1. As$_2$W in C2/m, W-site vanadium, 1 out of 12: DFT (r2SCAN) length of lattice vector a 9.078 angstrom, cell parameter along the b axis 3.345 angstrom, lattice parameter c 7.683 angstrom, avg. dopant–NN distance (11 neighbors) 2.781 angstrom, change in cell volume per atom -0.489 %
2. SnGe3Si6 in I-4m2: DFT-LDA computed widest band gap in the vicinity of the Fermi level 0.207 eV, computed highest occupied to lowest unoccupied eigenvalue gap 0.207 eV
3. delafossite PdCoO2 in R-3m, Sb substituting for Pd, 1 in 7: hybrid DFT (HSE06) electronic density of states near the Fermi level (within about 0.4 eV) 0.137 states/eV per atom
4. Al$_2$O$_4$Sr in Ama2, O-site N (NO) (site 1 of 3), 3.12% N doping: DFT (r2SCAN) total spin magnetic moment of the cell 1 Bohr magnetons, maximum site-projected spin moment 0.611 Bohr magnetons
5. In$_2$Sb$_4$SnZn (100) in I$\bar{4}$2m, 9.6 Å thin film: DFT-LDA computed band gap 0.32 eV
6. Al$_2$Ir (001) in Cmcm, 7.1 Å thin film: DFT (PBEsol) WF 4.49 eV
7. Ag$_2$BaBi$_2$ in Cmme, Bi-site Au (AuBi) (5-fold site), 1 out of 12: DFT (PBEsol) (remark: doubtful) electronic density of states near the Fermi level (within about 0.4 eV) 0.291 states/eV per atom
8. Ca2Cu2AsSb in P-6m2, neutral As interstitial, 24-atom cell, from the pure elements: r²SCAN+SOC formation energy 1.60 eV